formula, space group, theory, unit-cell parameter a [Å], length of lattice vector b [Å], lattice constant c [Å], density [g/cm³], avg. NN distance rNN [Å], mean interatomic distance between tellurium and its 4 nearest neighbouring atoms [Å]
CdZnTe2, Cm, GGA-PBEsol, 7.654, 4.425, 14.66, 5.793, 2.693, 2.724